Computed values

CH3OH adsorbate on molybdenum (110) with ethylbenzene preadsorbed at an areal density of 1.7 nm⁻², 1.75 nm² cell, PhEt: ethylbenzene
functional: rev-vdW-DF2
remark: the search may have missed a lower arrangement of the layer
shortest O-Mo distance (adsorbate O, surface Mo): 2.32 Å
adsorbate C–H bond length: 1.10 Å
adsorbate C–O bond length: 1.45 Å
adsorbate O–H bond length: 0.99 Å